We ran hybrid DFT (HSE06) on the (110) surface of CaSiN2 (I-42d) (3.7 Å film) and found that its electron affinity is 1.63 eV.
We ran DFT (r2SCAN) on the (10-10) face of KN<sub>3</sub> (R-3m) (10.7 Å thin film) and found that its electron affinity is 1.37 eV.
When the (11-20) face of ordered Mg<sub>0.25</sub>Zn<sub>0.75</sub>Se<sub>0.75</sub>Te<sub>0.25</sub> (R3m) (8.2 Å thin film) is calculated with DFT (r2SCAN), the electron affinity is 3.39 eV.
We ran vdW-DF3-opt2 on the (010) face of RbH<sub>2</sub>OF (Pnma) (6.2 Å thin film) and found that its electron affinity is 1.73 eV.
When a two-dimensional crystal of MoSSe (Pmmn) (number of layers: 1) is calculated with DFT (LDA), the electron affinity is 4.33 eV.
When the (110) face of Rb<sub>3</sub>TaSe<sub>2</sub>Po<sub>2</sub> (Fmm2) (17.0 Å thin film) is calculated with hybrid DFT (HSE06), the electron affinity is 2.91 eV.
When the (010) face of BeZnTe<sub>2</sub> (Pmc2<sub>1</sub>) (7.1 Å thin film) is calculated with r2SCAN+rVV10, the electron affinity is 3.06 eV.
We ran DFT (r2SCAN) on the (110) surface of MgC2 (P42/mnm) (13.9 Å film) and found that its electron affinity is 3.92 eV.
We ran DFT (LDA) on the (11-20) face of Mg<sub>2</sub>PbF<sub>6</sub> (P-31m) (10.6 Å thin film) and found that its electron affinity is 2.74 eV.
When the (010) face of Ag<sub>2</sub>HgGeS<sub>3</sub>Te (Cm) (8.0 Å thin film) is calculated with r2SCAN+D3(BJ), the electron affinity is 4.24 eV.
When the (100) face of Rb<sub>2</sub>HgGeSe<sub>4</sub> (I-4) (15.5 Å thin film) is calculated with DFT (LDA), the electron affinity is 4.15 eV.
When the (100) face of CuGa<sub>2</sub>AsSe<sub>2</sub> (Cmc2<sub>1</sub>) (11.9 Å thin film) is calculated with DFT (r2SCAN), the electron affinity is 3.87 eV.
When the (100) surface of Ga2STe2 (Imm2) (10.3 Å film) is calculated with hybrid DFT (HSE06), the electron affinity is 3.61 eV.
When the (010) face of ordered K<sub>0.4</sub>Li<sub>0.6</sub>Br (C2/m) (6.3 Å thin film) is calculated with DFT (r2SCAN), the electron affinity is 1.45 eV.
We ran N12-SX on the (010) face of ordered In<sub>0.25</sub>Al<sub>0.75</sub>P<sub>0.75</sub>As<sub>0.25</sub> (Cm) (6.0 Å thin film) and found that its electron affinity is 4.76 eV.
We ran DFT (LDA) on the (010) face of Sc<sub>4</sub>N<sub>2</sub>Se<sub>3</sub> (C2/m) (7.3 Å thin film) and found that its electron affinity is 3.75 eV.